crystal, case, method, remark, IP [eV]
InSbSeTe2, "ultrathin sheet, same cell size and shape as BiSbSeTe2", r2SCAN, doubtful, 5.67
BiSbTe3, "sheet, +1% biaxial strain in its plane", PBE, -, 5.16